{"formula": "ordered AlP0.75As0.25", "sg": "R3m", "xc": "PET-OMat-S (machine-learned potential)", "elastic stiffness c44 [GPa]": 39.78, "Poisson's ratio (Hill)": 0.259, "HV (empirical estimate) [GPa]": 6.805, "isotropic aggregate VP [km/s]": 7.213, "aggregate shear-wave velocity VS [km/s]": 4.116, "θD from the mean sound velocity [K]": 489.6}
{"formula": "In3BP4", "sg": "R3m", "xc": "PET-MAD-S 1.6 (machine-learned potential)", "elastic stiffness c44 [GPa]": 31.65, "Poisson's ratio (Hill)": 0.327, "HV (empirical estimate) [GPa]": 4.504, "isotropic aggregate VP [km/s]": 5.085, "aggregate shear-wave velocity VS [km/s]": 2.578, "θD from the mean sound velocity [K]": 306.3}
{"formula": "PdNiGe2Si2", "sg": "R-3m", "xc": "SevenNet-0 (machine-learned potential)", "remark": "doubtful: it relaxed to a cell whose proportions differ from the given one's by over 8%", "elastic stiffness c44 [GPa]": 16.14, "Poisson's ratio (Hill)": 0.454, "isotropic aggregate VP [km/s]": 4.572, "aggregate shear-wave velocity VS [km/s]": 1.327, "θD from the mean sound velocity [K]": 179.7}
{"formula": "SrLaAgSn", "sg": "F-43m", "xc": "hybrid DFT (HSE06)", "elastic stiffness c44 [GPa]": 27.30, "Poisson's ratio (Hill)": 0.265, "isotropic aggregate VP [km/s]": 3.538, "aggregate shear-wave velocity VS [km/s]": 2.001, "θD from the mean sound velocity [K]": 212.1}
{"formula": "CrMnAl", "sg": "I4mm", "xc": "MACE-MPA-0 (machine-learned potential)", "elastic stiffness c44 [GPa]": 116.1, "Poisson's ratio (Hill)": 0.230, "isotropic aggregate VP [km/s]": 6.812, "aggregate shear-wave velocity VS [km/s]": 4.032, "θD from the mean sound velocity [K]": 577.9}
{"formula": "Ag2HfI6", "sg": "R-3", "xc": "PET-OMat-S+D3(BJ) (machine-learned potential)", "elastic stiffness c44 [GPa]": 6.91, "Poisson's ratio (Hill)": 0.309}
{"formula": "ilmenite-type magnesium metagermanate", "sg": "R-3", "xc": "DFT (r2SCAN)", "elastic stiffness c44 [GPa]": 94.57, "Poisson's ratio (Hill)": 0.258, "isotropic aggregate VP [km/s]": 8.249, "aggregate shear-wave velocity VS [km/s]": 4.712, "θD from the mean sound velocity [K]": 731.2, "experiment": "longitudinal speed of sound 7.97 km/s (ilmenite structure, polycrystal), transverse speed of sound 4.21 km/s (ilmenite structure, polycrystal)"}
{"formula": "ordered Al0.2Ga0.8N", "sg": "I4/m", "xc": "PET-OMAD-S+D3(BJ) (machine-learned potential)", "elastic stiffness c44 [GPa]": 229.2, "Poisson's ratio (Hill)": 0.225, "isotropic aggregate VP [km/s]": 8.233, "aggregate shear-wave velocity VS [km/s]": 4.903, "θD from the mean sound velocity [K]": 776.5}
{"formula": "MgLa2HfO6", "sg": "R-3", "xc": "PET-OMAD-S (machine-learned potential)", "elastic stiffness c44 [GPa]": 59.61, "Poisson's ratio (Hill)": 0.262, "isotropic aggregate VP [km/s]": 5.253, "aggregate shear-wave velocity VS [km/s]": 2.984, "θD from the mean sound velocity [K]": 417.9}
{"formula": "Ga6Si5", "sg": "R-3c", "xc": "PET-MAD-S 1.6 (machine-learned potential)", "elastic stiffness c44 [GPa]": 48.06, "Poisson's ratio (Hill)": 0.244, "isotropic aggregate VP [km/s]": 5.626, "aggregate shear-wave velocity VS [km/s]": 3.272, "θD from the mean sound velocity [K]": 405.6}
{"formula": "ordered Ba0.5Sr0.5", "sg": "Pm-3m", "xc": "DFT (r2SCAN)", "elastic stiffness c44 [GPa]": 9.49, "Poisson's ratio (Hill)": 0.268, "isotropic aggregate VP [km/s]": 2.341, "aggregate shear-wave velocity VS [km/s]": 1.318, "θD from the mean sound velocity [K]": 111.2}
{"formula": "Ir2CoNi", "sg": "I-4m2", "xc": "PET-OMat-S (machine-learned potential)", "elastic stiffness c44 [GPa]": 159.5, "Poisson's ratio (Hill)": 0.274, "isotropic aggregate VP [km/s]": 4.977, "aggregate shear-wave velocity VS [km/s]": 2.775, "θD from the mean sound velocity [K]": 394.9}
{"formula": "TiVMo2O6", "sg": "R3", "xc": "PET-OMat-S (machine-learned potential)", "remark": "doubtful: the cell is unstable against strain in DFT", "elastic stiffness c44 [GPa]": 84.30, "Poisson's ratio (Hill)": 0.317, "isotropic aggregate VP [km/s]": 6.867, "aggregate shear-wave velocity VS [km/s]": 3.558, "θD from the mean sound velocity [K]": 521.0}
{"formula": "SrLi6F8", "sg": "R-3", "xc": "PET-MAD-S 1.6 (machine-learned potential)", "elastic stiffness c44 [GPa]": 25.67, "Poisson's ratio (Hill)": 0.310, "isotropic aggregate VP [km/s]": 5.612, "aggregate shear-wave velocity VS [km/s]": 2.944, "θD from the mean sound velocity [K]": 447.8}
{"formula": "Pt5Cu", "sg": "P-62m", "xc": "EAM (force field)", "elastic stiffness c44 [GPa]": 46.29, "Poisson's ratio (Hill)": 0.384, "isotropic aggregate VP [km/s]": 4.083, "aggregate shear-wave velocity VS [km/s]": 1.771, "θD from the mean sound velocity [K]": 244.6}
{"formula": "TiAg2", "sg": "P6/mmm", "xc": "PET-OMAD-S (machine-learned potential)", "elastic stiffness c44 [GPa]": 20.42, "Poisson's ratio (Hill)": 0.350, "isotropic aggregate VP [km/s]": 4.399, "aggregate shear-wave velocity VS [km/s]": 2.110, "θD from the mean sound velocity [K]": 277.4}
{"formula": "Mg5Ni", "sg": "P4/mmm", "xc": "PET-OMat-S (machine-learned potential)", "elastic stiffness c44 [GPa]": 36.78, "Poisson's ratio (Hill)": 0.268, "isotropic aggregate VP [km/s]": 5.381, "aggregate shear-wave velocity VS [km/s]": 3.031, "θD from the mean sound velocity [K]": 372.4}
{"formula": "Ti4C3N", "sg": "P4/mmm", "xc": "PET-MAD-S 1.6 (machine-learned potential)", "elastic stiffness c44 [GPa]": 167.2, "Poisson's ratio (Hill)": 0.214, "isotropic aggregate VP [km/s]": 9.938, "aggregate shear-wave velocity VS [km/s]": 5.996, "θD from the mean sound velocity [K]": 914.3}
{"formula": "CuAlSiSe4", "sg": "I-4", "xc": "PET-OMat-S (machine-learned potential)", "elastic stiffness c44 [GPa]": 35.53, "Poisson's ratio (Hill)": 0.228, "isotropic aggregate VP [km/s]": 4.184, "aggregate shear-wave velocity VS [km/s]": 2.484, "θD from the mean sound velocity [K]": 286.8}
{"formula": "TiVRu2Si4", "sg": "P4/mmm", "xc": "DFT (r2SCAN)", "elastic stiffness c44 [GPa]": 36.95, "Poisson's ratio (Hill)": 0.379, "isotropic aggregate VP [km/s]": 6.481, "aggregate shear-wave velocity VS [km/s]": 2.858, "θD from the mean sound velocity [K]": 408.9}
{"formula": "Ag2CaPbBr6", "sg": "R3", "xc": "LC-ωPBE+SOC", "elastic stiffness c44 [GPa]": 7.19, "Poisson's ratio (Hill)": 0.403, "isotropic aggregate VP [km/s]": 2.721, "aggregate shear-wave velocity VS [km/s]": 1.098, "θD from the mean sound velocity [K]": 118.0}
{"formula": "Ti2WPd", "sg": "P4/mmm", "xc": "MACE-MPA-0 (machine-learned potential)", "elastic stiffness c44 [GPa]": 60.41, "Poisson's ratio (Hill)": 0.326, "isotropic aggregate VP [km/s]": 4.897, "aggregate shear-wave velocity VS [km/s]": 2.488, "θD from the mean sound velocity [K]": 330.3}
{"formula": "CeNiAs", "sg": "P63/mmc", "xc": "SevenNet-0 (machine-learned potential)", "elastic stiffness c44 [GPa]": 33.97, "Poisson's ratio (Hill)": 0.381, "isotropic aggregate VP [km/s]": 4.222, "aggregate shear-wave velocity VS [km/s]": 1.851, "θD from the mean sound velocity [K]": 231.7}
{"formula": "ordered SnS0.8Se0.2", "sg": "R-3m", "xc": "PET-OMAD-S (machine-learned potential)", "elastic stiffness c44 [GPa]": 46.84, "Poisson's ratio (Hill)": 0.317, "isotropic aggregate VP [km/s]": 4.096, "aggregate shear-wave velocity VS [km/s]": 2.119, "θD from the mean sound velocity [K]": 244.4}
{"formula": "Ag5Sn", "sg": "R32", "xc": "MACE-MPA-0 (machine-learned potential)", "elastic stiffness c44 [GPa]": 18.46, "Poisson's ratio (Hill)": 0.366, "isotropic aggregate VP [km/s]": 3.057, "aggregate shear-wave velocity VS [km/s]": 1.407, "θD from the mean sound velocity [K]": 177.0}
{"formula": "BaNiCu", "sg": "P-6m2", "xc": "PET-OMat-S (machine-learned potential)", "elastic stiffness c44 [GPa]": 22.36, "Poisson's ratio (Hill)": 0.290, "isotropic aggregate VP [km/s]": 3.604, "aggregate shear-wave velocity VS [km/s]": 1.960, "θD from the mean sound velocity [K]": 227.6}
{"formula": "RbFeF6", "sg": "R-3m", "xc": "DFT (PBEsol)", "elastic stiffness c44 [GPa]": 4.10, "highest spin magnetic moment among all atomic sites [μB]": 2.239, "Poisson's ratio (Hill)": 0.313, "isotropic aggregate VP [km/s]": 2.659, "aggregate shear-wave velocity VS [km/s]": 1.387, "θD from the mean sound velocity [K]": 185.3}
{"formula": "BVO4", "sg": "I41/amd", "xc": "PET-OMAD-S (machine-learned potential)", "elastic stiffness c44 [GPa]": 177.1, "Poisson's ratio (Hill)": 0.251, "isotropic aggregate VP [km/s]": 10.49, "aggregate shear-wave velocity VS [km/s]": 6.049, "θD from the mean sound velocity [K]": 1005}
{"formula": "MgY2ScN", "sg": "P4/mmm", "xc": "PET-OMAD-S (machine-learned potential)", "elastic stiffness c44 [GPa]": 66.66, "Poisson's ratio (Hill)": 0.219, "isotropic aggregate VP [km/s]": 6.093, "aggregate shear-wave velocity VS [km/s]": 3.656, "θD from the mean sound velocity [K]": 438.5}
{"formula": "YAgAl", "sg": "P-6m2", "xc": "PET-OMAD-S (machine-learned potential)", "elastic stiffness c44 [GPa]": 37.51, "Poisson's ratio (Hill)": 0.272, "isotropic aggregate VP [km/s]": 4.629, "aggregate shear-wave velocity VS [km/s]": 2.591, "θD from the mean sound velocity [K]": 311.3}
{"formula": "K2MgPbTe4", "sg": "I-42m", "xc": "DFT (PBEsol)", "elastic stiffness c44 [GPa]": 6.48, "Poisson's ratio (Hill)": 0.289, "isotropic aggregate VP [km/s]": 2.488, "aggregate shear-wave velocity VS [km/s]": 1.356, "θD from the mean sound velocity [K]": 140.2}
{"formula": "CdZn3S3Se", "sg": "R3m", "xc": "Stillinger-Weber (force field)", "elastic stiffness c44 [GPa]": 33.49, "Poisson's ratio (Hill)": 0.302, "isotropic aggregate VP [km/s]": 5.256, "aggregate shear-wave velocity VS [km/s]": 2.798, "θD from the mean sound velocity [K]": 333.1}